Task: estimate the DFT (PBE) result for Zn3SeTe2(11-20) surface (P3m1, #156) (4.3 Å thick film).
Answer: calculated E_g 2.4 eV

Task: estimate the DFT (PBEsol) result for the (100) surface of V2RuCoGe2 (Pmn21) (7.6 Å film).
Answer: average nearest-neighbour interatomic distance 2.303 angstrom, z_max − z_min of the slab's atomic positions 6.971 angstrom and closest atom–atom distance 2.175 angstrom

Q: What does PW91 give for Lu2Zr2O7 pyrochlore?
A: The calculated E_g is 2.2 eV.

Task: estimate the r2SCAN meta-GGA result for 4H-Ag(0001) surface (P63/mmc, #194) (16.5 Å thick film).
Answer: DOS near E_F (about ±0.2 eV) 0.276 states/eV per atom